DFT results

compound, theory, C-H distance in the transition state (breaking bond) [Å], magnitude of the transition state's imaginary frequency (rigid slab) [cm-1], net Bader charge on the adsorbate in the transition state [e], zero-point correction to the forward barrier [eV]
dissociation of adsorbed cyclo[CCCH2CHCHCHCH2CH] into cyclo[CCCH2CHCHCCH2CH]* and H* on Rh(211), rev-vdW-DF2, 1.58, 806, -0.61, -0.21